## bare Ru(0001), reaction Ru(chd)(CO)3 → Ru(chd)(CO)2* + CO* (Ru(chd)(CO)3 = tricarbonyl(1,3-cyclohexadiene)ruthenium) at a full inhibitor layer of (dimethylamino)trimethylsilane (bound by SiMe3(NMe2) → SiC5H14N* + ½ H2; 1.9 per nm²), 1.57 nm² cell, gas at 10 Pa
transition-state theory on optB88-vdW//r²SCAN+rVV10 results
remark: not checked against measurements; from a constrained structure, not a true saddle; may include the layer's own decomposition; the inhibitors move aside, over an unknown barrier; the rate leaves out the wait in a deeper state, so may be far too fast; the top may be a constrained point on the way into the layer; with estimated vibrations
log10 of the net turnover frequency in s⁻¹ at 150 °C, neglecting competing reactions: 4.2

## amorphous HfO₂ with 6.7 OH/nm², reaction O-H* + Y(MeCp)3 → O-Y(MeCp)2* + MeCpH (Y(MeCp)3 = tris(methylcyclopentadienyl)yttrium), lateral cell area: 1.19 nm²
rev-vdW-DF2//r²SCAN+rVV10 results
remark: not checked against measurements; one patch of a glass that a learned potential made
ΔEr for non-interacting reactants going to non-interacting products: -1.62 eV

## TiN(100) (clean surface), bis(ethylcyclopentadienyl)ruthenium adsorbed on a full inhibitor layer of iodoethane (bound by EtI → C2H5* + I*; 1.7 per nm²), lateral cell area: 1.78 nm²
transition-state theory on optB88-vdW//r²SCAN+rVV10 results
remark: not checked against measurements; with estimated vibrations
Arrhenius E_des for intact molecular desorption at 250 °C: 1.78 eV
log10 of the rate constant for non-dissociative desorption in s⁻¹ at 150 °C: -3.4
log10 of the rate constant for non-dissociative desorption in s⁻¹ at 250 °C: 0.7
log10 of the rate constant for non-dissociative desorption in s⁻¹ at 350 °C: 3.4

## amorphous SiO2 with 4.1 OH per nm², reaction O-[C3H9Si]* + TiI4 → O-TiI3* + [C3H9Si]I at a full inhibitor layer of (dimethylamino)trimethylsilane (bound by SiMe3(NMe2) + H* → SiC3H9* + C2H7N; 2.8 per nm²), less one molecule per cell,, 1.45 nm² cell
HSE06-D3(BJ)//r²SCAN+rVV10 results
remark: not checked against measurements; one patch of a glass that a learned potential made; the slab has a lower form
apparent barrier (transition state vs. separated reactants): 1.30 eV
surface reaction barrier starting from the adsorbed state: 2.12 eV
ΔE_rxn (separated reactants → adsorbed products): -0.46 eV
ΔEr for non-interacting reactants going to non-interacting products: -0.24 eV

## bare Cu(111) surface, (2,4-dimethylpentadienyl)(ethylcyclopentadienyl)ruthenium adsorbed on a full inhibitor layer of 3-hexyne (bound by hexyne → C6H9* + ½ H2; 2.7 per nm²), lateral cell area: 1.48 nm²
rev-vdW-DF2//r²SCAN+rVV10 results
remark: not checked against measurements
molecular E_ads, negative for exothermic adsorption: -0.57 eV

## bare W(110), reaction [C4H9S]* + Hf(MeCp)2Me2 → Me* + [C4H9S]Hf(MeCp)2Me (Hf(MeCp)2Me2 = dimethylbis(methylcyclopentadienyl)hafnium) at a full inhibitor layer of butanethiol (bound by BuSH → C4H9S* + ½ H2; 6.1 per nm²), less one molecule per cell,, 1.48 nm² cell
rev-vdW-DF2//r²SCAN+rVV10 results
remark: not checked against measurements; from a constrained structure, not a true saddle; the reference layer relaxed to a lower form
apparent barrier (transition state vs. separated reactants): 5.42 eV
surface reaction barrier starting from the adsorbed state: 6.00 eV